Simulation summary

Cs2LaLuS4 (P-3m1), Hf substituting for La, 1 in 4 | r2SCAN | energy of substitution: 2.13 eV
tetragonal SrCuGe (P4/nmm), Au-on-Cu substitution, substituted fraction x = 1/8 | SevenNet-l3i5 (machine-learned potential) | energy of substitution: -0.56 eV
BaCu4As2 (R-3m), Sn substituting for As, 1 in 8 | BEEF-vdW (remark: doubtful: it includes the strain energy of another functional's geometry) | energy of substitution: 0.80 eV
monoclinic Nb2Mo2C3 (C2/m), Sc-on-Nb substitution, substituted fraction x = 1/8 | MS-B86bl (remark: doubtful: it includes the strain energy of another functional's geometry) | energy of substitution: -0.75 eV
C11b Cr2Al (I4/mmm), Ni substituting for Cr, 1 in 18 | r2SCAN | energy of substitution: -0.58 eV
chalcopyrite-type zinc silicon phosphide, Sb-on-Si substitution, substituted fraction x = 1/8 | PBEsol | energy of substitution: 2.17 eV
orthorhombic NbRhSi (Pnma), Pt-on-Rh substitution, substituted fraction x = 1/8 | GAM (remark: doubtful: it includes the strain energy of another functional's geometry) | energy of substitution: 0.29 eV
HfZrFe4 (F-43m), Mn substituting for Fe, 1 in 16 | r2SCAN | energy of substitution: 0.08 eV
tetragonal Ti2TaCo3 (P4/mmm), Hf-on-Ti substitution, substituted fraction x = 1/8 | AM05 (remark: doubtful: it includes the strain energy of another functional's geometry) | energy of substitution: 0.41 eV
trigonal BiSb5Te9 (P3m1), Sn-on-Bi substitution, substituted fraction x = 1/4 | HSE06+D3(BJ) (remark: doubtful: it includes the strain energy of another functional's geometry) | energy of substitution: 0.02 eV
trigonal molybdenum phosphide (MoP) (P3m1), Pb-on-Mo substitution, substituted fraction x = 1/18 | MACE-MPA-0 (machine-learned potential) | energy of substitution: 4.85 eV
Rb3FeO3 (C2/m), Ni substituting for Fe, 1 in 4 | PBEsol | energy of substitution: 1.87 eV